{"compound": "Y5AsS4", "space_group": "Immm", "method": "r2SCAN meta-GGA", "volume [Å³/atom]": 22}
{"compound": "TiCoRhZn", "space_group": "F-43m", "method": "r2SCAN meta-GGA", "formation energy [eV/atom]": -0.5}
{"compound": "BaMgO2", "space_group": "Cmcm", "method": "r2SCAN meta-GGA", "nearest neighbours (Mg–O) [Å]": 1.95, "nearest neighbours (Ba–O) [Å]": 2.77}
{"compound": "La8Bi3SbTe4", "space_group": "R-3m", "method": "r²SCAN+rVV10", "mean Bader charge (La) [e]": 1.54, "mean Bader charge (Bi) [e]": -1.63, "mean Bader charge (Sb) [e]": -1.73, "mean Bader charge (Te) [e]": -1.42}